First-principles data

According to HSE06, SrLu2HfO6 (R-3) (+1% biaxial strain in the (0001) plane) has an out-of-plane strain normal to (0001) of -0.555 %.

At the r²SCAN+D3(BJ) level, Hf5Se9Te (P3m1) (-1% biaxial strain in the (0001) plane) shows an out-of-plane strain normal to (0001) of 0.437 %.

At the r2SCAN level, YAgSn (P63mc) (+1.2% biaxial strain in the (0001) plane) shows an out-of-plane strain normal to (0001) of -0.768 %.

According to r2SCAN, Ag3Ni2Y3 (P-62m) ((0001) in-plane biaxial strain of -1%) has an out-of-plane strain normal to (0001) of 1.170 %.

According to r2SCAN, Co9Zr2Hf (R-3m) ((0001) in-plane biaxial strain of +2%) has an out-of-plane strain normal to (0001) of -1.416 %.

At the r2SCAN level, Ni2MgTe3 (P6322) ((0001) in-plane biaxial strain of +0.8%) shows an out-of-plane strain normal to (0001) of -0.969 %.

At the r2SCAN level, InAl5N6 (P3m1) (-2% biaxial strain in the (0001) plane) shows an out-of-plane strain normal to (0001) of 1.048 %.

According to r2SCAN, FeRu2LaO6 (R3) ((0001) in-plane biaxial strain of +1.2%) has an out-of-plane strain normal to (0001) of -1.866 %.

According to r2SCAN, CuYO3 (R-3c) ((0001) in-plane biaxial strain of +1.6%) has an out-of-plane strain normal to (0001) of -1.457 %.

At the PBEsol level, GaAlPAs (P3m1) (+3% biaxial strain in the (0001) plane) shows an out-of-plane strain normal to (0001) of -1.247 %.

According to PBEsol, Co3U (R-3m) ((0001) in-plane biaxial strain of +3%) has an out-of-plane strain normal to (0001) of -2.204 %.

At the r2SCAN level, ZnCd6S2Se5 (R3m) ((0001) in-plane biaxial strain of -2.4%) shows an out-of-plane strain normal to (0001) of 2.070 %.